According to HSE06, K2Al2SeSTe2 (space group C2) has a theoretical density of 3.228 g cm⁻³, an average nearest-neighbor distance ⟨dNN⟩ of 2.612 Å, a unit cell dimension a of 11.75 Å, a unit-cell edge length b of 7.538 Å, a lattice parameter c of 7.113 Å and a conventional-cell β of 125.5 degrees.

According to HSE06+D3, Zr4I8Br3Cl (space group Cm) has a theoretical density of 4.436 g cm⁻³, an average nearest-neighbor distance ⟨dNN⟩ of 2.764 Å, a unit cell dimension a of 14.72 Å, a unit-cell edge length b of 13.02 Å, a lattice parameter c of 7.520 Å and a conventional-cell β of 120.7 degrees.

According to HSE06, the barium strontium calcium oxide Ba2SrCaO4 (space group P4/mmm) has a theoretical density of 5.191 g cm⁻³, an average nearest-neighbor distance ⟨dNN⟩ of 2.648 Å, a unit cell dimension a of 5.307 Å, a lattice parameter c of 5.296 Å, an average distance d_avg from Sr to the 6 nearest atoms of 2.652 Å and an average distance d_avg from Ba to the 6 nearest atoms of 2.652 Å.

At the r²SCAN+D3(BJ) level, Bi4SeS3Cl4 (space group Pm) shows a theoretical density of 6.032 g cm⁻³, an average nearest-neighbor distance ⟨dNN⟩ of 2.735 Å, a unit cell dimension a of 7.729 Å, a unit-cell edge length b of 4.000 Å, a lattice parameter c of 10.27 Å and a conventional-cell β of 90.60 degrees.